Computed values

With RPBE//rev-vdW-DF2, we obtain for *CH2C → *CHC + *H over Ru(10-15) an E_a from the adsorbed reactant of 0.29 eV.
With RPBE//rev-vdW-DF2, we obtain for *(CH3)3CNH2 → *(CH3)3CNH + *H over Mo(111) an E_a from the adsorbed reactant of 1.11 eV and a transition-state energy relative to the gas-phase reactant of 0.52 eV.